Simulation summary

HSE06 gives Ti3SrO7 in P21/m a computed band gap of 4.01 eV. r2SCAN+SOC predicts that a (110)-oriented surface of AlRu2Ta3 in P4/mmm (8.4 Å film) has a computed band gap of 0.00 eV. PBEsol+DMFT gives a sheet of HfZrVS6 in R3 (1 layer) a computed band gap of 0.00 eV. r2SCAN predicts that a (11-20)-oriented surface of barium hexafluoronickelate(IV) (BaNiF6) in R-3m (7.3 Å film) has a computed band gap of 2.18 eV. r2SCAN gives the (100) surface of Nb5Bi in Cmmm (9.2 Å film) a computed band gap of 0.00 eV. HSE06 gives a (110)-oriented surface of Y8C4Bi in C2/m (6.9 Å film) (remark: doubtful: the gap is so narrow that the bands may be crossed or inverted) a computed band gap of 0.03 eV. HSE06 predicts that a (110) slab of TlFrCl3 (about 8 Å thick, with I for the outermost Cl) has a computed band gap of 1.28 eV. HSE06 predicts that WTaN2 in Pc has a computed band gap of 0.00 eV. SCAN+rVV10 predicts that RbTlAu2I4 in I222 has a computed band gap of 2.58 eV. HSE06 predicts that InNiSc2 in P4/mmm has a computed band gap of 0.00 eV. HSE06 gives ordered Hf0.5Ti0.5MoN in Imma a computed band gap of 0.00 eV. HISS predicts that AgPdV in C2/c has a computed band gap of 0.00 eV. r2SCAN predicts that FeCo2Al3 in P4/mmm has a computed band gap of 0.00 eV. PBEsol predicts that the (10-10) surface of ZrTiN2 in P-3m1 (3.6 Å film) has a computed band gap of 0.00 eV. HSE06 gives the (110) surface of RuNi4Al5 in P4/mmm (6.2 Å film) a computed band gap of 0.00 eV. HSE06 gives a (100)-oriented surface of HgAg2SI2 in Cmc21 (13.6 Å film) a computed band gap of 2.49 eV.